When C<sub>5</sub>H<sub>3</sub>N<sub>2</sub>S<sub>2</sub> (space group P2<sub>1</sub>) is calculated with HSE06 hybrid DFT, the calculated least direct gap is 1.60 eV.